Compound & Space group & System & Functional & Remark & Result \\
\hline
Mg7ZnO8 & Pmmm & neutral O vacancy (site 3 of 4), 32-atom cell & DD-r2SCANH & - & theoretical width of the largest electronic gap close to E_F 5.066 eV; theoretical energy gap between occupied and unoccupied states 5.066 eV \\
La2CoPdC & No. 123 & Cd at the Pd position, site fraction 1/6 & r²SCAN & - & substitutional energy 0.86 eV \\
BaIr2PdGa4 & No. 166 & (11-20) facet, film 10.6 angstroms in thickness & optB88-vdW & doubtful: it includes the strain energy of another functional's geometry & E_surf 1.17 J/m^2 \\
Cs2NiCl5 & I4mm & neutral Cs vacancy, 32-atom cell & r²SCAN & - & total magnetization of the cell 3 μ_B; maximum local spin moment 0.787 μ_B \\
WCoGe2Si2 & P4/mmm & neutral W-on-Ge antisite, 24-atom cell & PBEsol & - & DOS near E_F (about ±0.4 eV) 0.390 states/eV per atom \\
Sc4RhInGa2 & R-3m & (11-20) surface, 7.1 Å film & optPBE-vdW & doubtful: it includes the strain energy of another functional's geometry & E_surf 1.13 J/m^2 \\
UAg2Tl2Se4 & No. 12 & (010) facet, film 4.2 angstroms in thickness & HSE06 & doubtful: it includes the strain energy of another functional's geometry & E_surf 0.33 J/m^2 \\
Ca2MgAsSb & Cmc21 & - & r²SCAN & - & unit-cell parameter a 4.407 Å; lattice parameter b 16.54 Å; lattice parameter c 7.671 Å \\
Zr6PdSe2 & - & (10-10) slab, about 13 Å thick, orientation given in the ordered crystal's axes, with hafnium in place of the outermost zirconium & LDA & - & DOS near E_F (about ±0.2 eV) 0.937 states/eV per atom \\
ZrTi3Ge2 & No. 107 & - & r2SCAN+SOC & - & DOS near E_F (about ±0.2 eV) 0.949 states/eV per atom \\
Tl2HgBr4 & No. 12 & (001) facet, film 7.4 angstroms in thickness & r²SCAN & - & E_vac − E_VBM 6.00 eV \\
PbFCl-type BaFI & - & (100) facet, film 11.5 angstroms in thickness & PBEsol & - & E_vac − E_VBM 5.15 eV \\
ScTe & No. 129 & (110) facet, film 14.1 angstroms in thickness & BEEF-vdW & - & electron work function 3.71 eV \\
La3Pd2Si2N3 & No. 139 & (100) facet, film 7.7 angstroms in thickness & r²SCAN & - & DOS near E_F (about ±0.2 eV) 0.480 states/eV per atom \\
SrCa4S5 & No. 12 & (100) facet, film 11.6 angstroms in thickness & PBEsol+D3(BJ) & - & conduction band minimum below the vacuum level 3.08 eV \\
HfZr3STe7 & P3m1 & - & rev-vdW-DF2 & - & DOS near E_F (about ±0.4 eV) 0.278 states/eV per atom \\
MgV2O5 & No. 63 & W at the vanadium position, site fraction 1/12 & r2SCAN+D3(BJ) & - & total magnetization of the cell 11 μ_B; maximum local spin moment 0.871 μ_B \\
ThNiAl & P-62m & (10-10) surface, 12.0 Å film & PBEsol & - & electron work function 3.05 eV \\
HfSn2PtSe8 & No. 8 & - & HSE06+D3 & - & mean spacing of neighbouring layers 6.351 Å \\
Ti3Cu4Al2 & No. 164 & (11-20) facet, film 4.2 angstroms in thickness & PBEsol & - & electron work function 4.38 eV \\
EuAuAs & No. 194 & (11-20) facet, film 6.6 angstroms in thickness & HISS & doubtful: it includes the strain energy of another functional's geometry & E_surf 0.95 J/m^2 \\
TiCoAl & No. 107 & - & PBEsol & without LO-TO splitting & ω_max(Γ) 355 cm^-1 \\
Co2NiCuAl4 & No. 38 & - & r²SCAN & - & unit-cell parameter a 4.080 Å; lattice parameter b 5.623 Å; lattice parameter c 8.212 Å \\
Ag3O4 & P21/c & (010) surface, 13.8 Å film & PBEsol & - & electron work function 6.14 eV \\
beta-MgMoO4 & No. 12 & Ni at the Mo position (site 2 of 2), site fraction 1/4 & PBEsol+SOC & - & total magnetization of the cell 3.996 μ_B; maximum local spin moment 1.127 μ_B; largest single-atom μ_orb (magnitude) 0.074 μ_B \\
Y2Cu6Al & No. 164 & - & r²SCAN & - & E_f -0.25 eV/atom \\
Zr4CuGa & No. 124 & (101) facet, film 8.1 angstroms in thickness & r²SCAN & - & DOS near E_F (about ±0.2 eV) 1.000 states/eV per atom \\
ZrAu2 & No. 139 & Cu at the Au position, site fraction 1/18 & r²SCAN & - & unit-cell parameter a 3.565 Å; lattice parameter c 8.778 Å; average of the 10 shortest interatomic distances from the doping site 2.878 Å; relative change in mean atomic volume -0.808 % \\
Co2Al5 & No. 194 & Pb at the Co position (12-fold site), site fraction 1/8 & r²SCAN & - & DOS near E_F (about ±0.4 eV) 0.362 states/eV per atom \\
Fe6SnSi & No. 123 & - & PBEsol & - & DOS near E_F (about ±0.4 eV) 0.887 states/eV per atom; spin polarization near the Fermi level -15.14 %; maximum local spin moment 2.656 μ_B \\
NaMgCuF6 & P312 & - & SevenNet-l3i5 (machine-learned potential) & - & atomic volume 12.8 A^3/atom \\
HfSn2Se6 & No. 162 & 2D form, layer count 1 & HSE06+D3 & - & cleaving energy 0.21 J/m^2 \\